DFT results

compound, symmetry, system, method, remark, result
tetragonal Ga₂AsBi, "P4̄m2, #115", "biaxial ε_∥ = -0.75%, (110) plane", AM05, without LO-TO splitting, highest-frequency Γ mode without LO–TO splitting 229 cm⁻¹
rhombohedral CrPt₃Si₄, "R3, #146", -, PET-OMat-S (machine-learned potential), -, frequency of the lowest Γ-point optical mode (negative values denote imaginary frequencies) 65.90 cm⁻¹